Simulation summary

orthorhombic NaBF4, +2.4% uniaxial strain along [001], other dimensions held by MACE-MPA-0+D3(BJ) (machine-learned potential) => energy relative to the unstrained cell 1.168 meV/atom, uniaxial stress, positive in tension 1.193 GPa
Ti3IrNi3Si5 [R3m], +2% biaxial strain in the (0001) plane, other dimensions held by DFT (r2SCAN) => mean distance to the nearest neighbour 2.406 Å, shortest distance from Si to its first shell of neighbours 2.349 Å, longest distance from Si to its first shell of neighbours 3.002 Å
orthorhombic Ca4HgTe4S [Immm] by hybrid DFT (HSE06) => calculated smallest direct gap 1.501 eV
IrSn [Pm-3m] by RPA@r2SCAN => formation energy 0.0 eV per atom